First-principles data

Yb2Fe2O7 (space group Fd-3m)
functional: r2SCAN+U
Yb-site μ_spin magnitude (incl. SOC): 0.82 μB
Fe-site μ_spin magnitude (incl. SOC): 3.59 μB
total spin moment M_spin with spin–orbit coupling (SOC): 6.15 μB per formula unit

monoclinic La8Ga2Sn (space group C2/m)
functional: r2SCAN meta-GGA
average net Bader charge per La atom: 0.62 e
average net Bader charge per Ga atom: -1.62 e
average net Bader charge per Sn atom: -1.75 e

Hf2NbIn (space group P4/mmm)
functional: r2SCAN meta-GGA
remark: metallic, and in good metals electrons carry most of the heat
electronic contribution to the thermal conductivity (WF law, PBEsol, 300 K): 19 W/mK
Pugh ratio (K/G): 2.34
longitudinal speed of sound: 4.01 km s⁻¹
speed of sound (transverse waves): 2.09 km s⁻¹
mean sound speed: 2.34 km s⁻¹
Debye temperature TD: 253 K
κ_min: 0.60 W/mK

hexagonal Cs3V2Cl9 (space group P6_3/mmc)
functional: HSE06 hybrid DFT
theoretical E_gap: 2.77 eV

MgAu5Ge (space group P4/mmm)
functional: r2SCAN meta-GGA
DOS(EF) (with SOC): 0.34 per eV per atom

C18H28CoN14O2S2 (space group P-1)
functional: r2SCAN+rVV10
number of electrons in occupied 3d states per Co atom: 7.2
barycentre of the filled part of the Co 3d band referenced to the valence band edge Ev: -1.91 eV
number of electrons in occupied 2p states per C atom: 2.6
barycentre of the filled part of the C 2p band referenced to the valence band edge Ev: -6.19 eV
number of electrons in occupied 2p states per O atom: 5.0
barycentre of the filled part of the O 2p band referenced to the valence band edge Ev: -4.74 eV

tetragonal MnNi5Te (space group P4/mmm)
functional: r2SCAN meta-GGA
volume: 13.2 A^3/atom

orthorhombic Ba5Sb2O10 (space group Cmc2_1)
functional: r2SCAN meta-GGA
conduction-band density-of-states effective mass: 0.46 m0
effective density of states at the conduction band edge at 300 K: 7.7e+18 per cm³
CB1–CB2 separation: 0.31 eV
hole effective mass: 31 m0
m*_DOS,h: 17 m0
300 K effective density of valence-band states NV: 1.8e+21 per cm³

Tl2In2SnI6 (space group C2/m)
functional: r2SCAN+rVV10
energy above the hull (EAH): 53 meV/atom
cohesive energy: 2.57 eV per atom
ρ_calc: 5.45 g/cc
E_form (SOC): -0.508 eV per atom

NaAlP (space group C2/m)
functional: r2SCAN shifted to the HSE06 gap
theoretical optical absorption onset relative to Eg: 1.18 eV
direct absorption edge (α = 10 μm⁻¹): 2.62 eV
α_dir(589 nm): 0.83 per μm
ideal solar cell efficiency for a 0.5 μm thick absorber with direct absorption only: 7.3 %

C18H6Ag2N14 (space group P21/c)
functional: r2SCAN+rVV10
shortest C–H distance: 1.08 angstrom
shortest C–N distance: 1.16 angstrom
nearest-neighbour N–N distance: 1.32 angstrom
nearest-neighbour C–C distance: 1.38 angstrom
shortest Ag–N distance: 2.23 angstrom

monoclinic Ba3CrSn2O9 (space group C2/m)
functional: r2SCAN+U
me*: 4.20 m0